Calculated properties

tetragonal NH<sub>4</sub>CsBr<sub>2</sub> [I4<sub>1</sub>/amd, no. 141] by DFT (r2SCAN) => mean Bader charge (Cs) 0.84 e, mean Bader charge (N) -1.13 e, mean Bader charge (H) 0.49 e, mean Bader charge (Br) -0.82 e
KCmNb6Cl18 [R3] by r²SCAN+rVV10 => mean Bader charge (K) 0.90 e, mean Bader charge (Cm) 2.07 e, mean Bader charge (Nb) 1.39 e, mean Bader charge (Cl) -0.63 e
cubic V<sub>6</sub>RuSi [Pm-3, no. 200] by DFT (r2SCAN) => mean Bader charge (V) 0.58 e, mean Bader charge (Ru) -2.02 e, mean Bader charge (Si) -1.45 e
K2MoS4 [Pnma] by r²SCAN+rVV10 => mean Bader charge (K) 0.85 e, mean Bader charge (Mo) 1.61 e, mean Bader charge (S) -0.83 e
orthorhombic CaBiO<sub>3</sub> [Pnma, no. 62] by DFT (r2SCAN) => mean Bader charge (Ca) 1.60 e, mean Bader charge (Bi) 2.08 e, mean Bader charge (O) -1.22 e
monoclinic Li<sub>4</sub>AlRuO<sub>6</sub> [C2, no. 5] by DFT (r2SCAN) => mean Bader charge (Li) 0.90 e, mean Bader charge (Al) 2.58 e, mean Bader charge (Ru) 2.08 e, mean Bader charge (O) -1.38 e
monoclinic Pb(SH)Br [C2/m, no. 12] by r²SCAN+rVV10 => mean Bader charge (Pb) 1.14 e, mean Bader charge (H) 0.02 e, mean Bader charge (S) -0.51 e, mean Bader charge (Br) -0.65 e
RbNa2BS3 [Pmmn] by r²SCAN+rVV10 => mean Bader charge (Rb) 0.84 e, mean Bader charge (Na) 0.85 e, mean Bader charge (B) 1.74 e, mean Bader charge (S) -1.43 e